DFT results

- WMoB$_2$O$_8$ in P-4, superlattice with 1/1 periodicity: DFT-LDA calculated band gap 0.00 eV
- Ir$_2$TeSeF$_2$ in P3m1, superlattice with 1/1 periodicity: PET-MAD-S 1.6+D3(BJ) (machine-learned potential) elastic stiffness c44 18.89 GPa, Poisson's ratio ν$_H$ in the Hill approximation 0.300